DFT results

rhombohedral CuIn15O24 (copper indium oxide) (space group R-3)
functional: DFT (r2SCAN)
B0: 168 GPa

hexagonal LaB3N4 (space group P-62c)
functional: r2SCAN+rVV10
B0: 252 GPa

tetragonal ordered Na0.5Li2.5Co4Al5 (space group P4mm)
functional: DFT (r2SCAN)
B0: 33 GPa

tetragonal ordered MoGe0.125Si1.875 (space group P4mm)
functional: DFT (r2SCAN)
B0: 217 GPa

Cu13O7 (space group P2/c)
functional: r2SCAN+U+rVV10
B0: 121 GPa

monoclinic ZnSnP2 (zinc tin phosphide) (space group Cm)
functional: DFT (r2SCAN)
B0: 72 GPa
experiment: ZnSnP2 (chalcopyrite, I-42d): bulk modulus = 69.4 GPa (298 K)

monoclinic Rb2SrB3CN2 (space group C2)
functional: r2SCAN+rVV10
B0: 37 GPa

monoclinic Co-Rh-Pd compound Co3Rh2Pd4 (space group C2/m)
functional: DFT (r2SCAN)
B0: 182 GPa

monoclinic Cs6Ag3Ta2SbTe12 (space group C2/c)
functional: r2SCAN+rVV10
B0: 15 GPa

tetragonal Mg31Zn8RuO40 (magnesium zinc ruthenium oxide) (space group P4/m)
functional: DFT (r2SCAN)
B0: 174 GPa

EuAg3MgIr3(SO4)8 (space group C2/m)
functional: DFT (r2SCAN)
B0: 62 GPa

monoclinic SiS2 (space group C2/c)
functional: DFT (r2SCAN)
B0: 13 GPa

Ca3O(CO4) (space group I4/mcm)
functional: DFT (r2SCAN)
B0: 117 GPa

orthorhombic Hf-Ti-In compound HfTiIn5 (space group Cmmm)
functional: DFT (r2SCAN)
B0: 81 GPa

orthorhombic Ti4AlB5 (titanium aluminum boride) (space group Cmcm)
functional: DFT (LDA)
B0: 217 GPa

cubic Cu2NiMn3O8 (copper nickel manganese oxide) (space group P4_332)
functional: r2SCAN+U
B0: 174 GPa